{"formula": "reactant complex of the gas-phase reaction MoO2Br2 + SiH(OSiH3)3 → MoO2(Si(OSiH3)3)Br + HBr", "case": "singlet; second reactant: a molecular model of a hydride; surface modeled: silica", "xc": "r2SCAN-D4//ωB97X-D3(BJ)", "remark": "not checked against measurements", "ΔH(298 K) relative to separated reactants [kJ/mol]": -24.2}